First-principles data

## AgGa₂Sn (No. 15)
r2SCAN results
interband ε2 (0.5 eV): 178
interband ε2 (0.75 eV): 99
interband ε2 (1 eV): 68
interband ε2 (1.25 eV): 44
interband ε2 (1.5 eV): 35
interband ε2 (2 eV): 22